At the LDA level, K3IBr2 (space group P-3m1, trigonal) shows a minimum optical phonon frequency ω_min at the Γ point (imaginary modes negative) of 55.09 cm-1.

At the PBE level, KAg2PS4 (space group I-42m, tetragonal) shows an electron effective mass of 0.24 m_e.

At the PBEsol level, PdNi3Si4 (space group Pm, monoclinic) (+0.75% biaxial strain in the (001) plane) shows a mean atomic volume of 12.6 Å³ per atom.

At the PBEsol level, a 2D sheet of In8Te2Se5S shows an electron affinity of 4.30 eV.